Ni3Si (Pm-3m, #221); OFR2; density of electronic states g(E) within roughly 0.4 eV on either side of the Fermi level: 0.619 states/eV per atom
Ti3Se4 (P63/m), N substituting for Se (6-fold site), 6.25% N; AM05; density of electronic states g(E) within roughly 0.4 eV on either side of the Fermi level: 0.616 states/eV per atom
TaNbRu3 (Cmcm, #63); vdW-DF-cx; density of electronic states g(E) within roughly 0.4 eV on either side of the Fermi level: 0.723 states/eV per atom
NbCl3Br (C2/m), neutral Br interstitial, 30-atom cell; HSEsol; calculated widest band gap in the vicinity of the Fermi level: 1.387 eV; calculated E_LUMO − E_HOMO: 1.387 eV; net spin magnetic moment per cell: 1 Bohr magnetons; largest single-site spin moment (m_max): 0.426 Bohr magnetons
In6ReO12 (R-3, #148), neutral interstitial Cu (Cu_i), 38-atom cell, μ_i = μ_i(pure element); HSE06; ΔE_f: 2.41 eV
In3GaAl4N2P6 (Cm, #8); MACE-MPA-0 (machine-learned potential); polycrystalline longitudinal sound velocity: 5.793 km/s; polycrystalline transverse sound velocity: 3.012 km/s; θ_D from elastic constants: 368.7 K
monoclinic NiCo2Se4; TM (remark: doubtful: it includes the strain energy of another functional's geometry); enthalpy of formation: -0.32 eV per atom
Mn6B2Si (Immm, #71), Ni replacing Mn (Ni_Mn) (3-fold site), 1 out of 24; SevenNet-l3i5 (machine-learned potential); substitution energy: 0.17 eV
CaMg3Zn (P21/m, #11); HISS; calculated band gap: 0.00 eV
PtGaGe(110) (F-43m, #216), 6.3 Å thick film; HSE06 (remark: doubtful: it includes the strain energy of another functional's geometry); specific surface energy: 1.06 J/m²
scheelite-type BaWO4(001), 12.5 Å thick film; r2SCAN; valence band maximum below the vacuum level: 7.21 eV
Sc4InGeC2 (P-6m2, #187); SCAN+rVV10; density of electronic states g(E) within roughly 0.4 eV on either side of the Fermi level: 0.360 states/eV per atom
Hf2ZrTiPt4S16 (C2/m); rev-vdW-DF2; electron band mass: 0.49 m_0
Zr3RuO, (110)-cut slab, ~9 Å thick, indexed on the ordered crystal's axes, outermost Zr replaced by Ti; LDA; work function Φ: 3.05 eV
V6Mo2Mn (C2/m); PBEsol (remark: without LO-TO splitting); highest-frequency Γ mode without LO–TO splitting: 306 cm-1
PtPd3Ni4(100) (I4/mmm, #139), 5.7 Å thick film; r2SCAN; density of electronic states g(E) within roughly 0.2 eV on either side of the Fermi level: 0.900 states/eV per atom; near-E_F spin polarization: -69.84 %; largest single-site spin moment (m_max): 1.214 Bohr magnetons